Within a collision-limit estimate on r2SCAN-D4//PBE0-D3(BJ), the gas-phase reaction Sn(allyl)Cl3 → SnCl3 + allyl (remark: not checked against measurements) is found to have a log10(k∞,max/s⁻¹) at 200 °C of -1.8, a log10(k∞,max/s⁻¹) at 300 °C of 1.8 and a log10(k∞,max/s⁻¹) at 400 °C of 4.3.

Within a collision-limit estimate on ωB97M(2)//PBE0-D3(BJ), the gas-phase reaction HfF4(py) → HfF4 + pyridine (py: pyridine) (remark: not checked against measurements) is found to have a log10(k∞,max/s⁻¹) at 200 °C of 5.2, a log10(k∞,max/s⁻¹) at 300 °C of 7.4 and a log10(k∞,max/s⁻¹) at 400 °C of 8.9.

the gas-phase reaction Mo(NEtMe)4 → Mo(NEtMe)3 + NEtMe was studied in a collision-limit estimate on ωB97M(2)//PBE0-D3(BJ) (remark: not checked against measurements), where its log10(k∞,max/s⁻¹) at 200 °C equals -11.3, its log10(k∞,max/s⁻¹) at 300 °C equals -5.5 and its log10(k∞,max/s⁻¹) at 400 °C equals -1.4.

Within a collision-limit estimate on ωB97M-V//PBE0-D3(BJ), the gas-phase reaction VO(NH2)3 → VO(NH2)2 + NH2 (remark: not checked against measurements) is found to have a log10(k∞,max/s⁻¹) at 200 °C of -13.1, a log10(k∞,max/s⁻¹) at 300 °C of -7.6 and a log10(k∞,max/s⁻¹) at 400 °C of -3.8.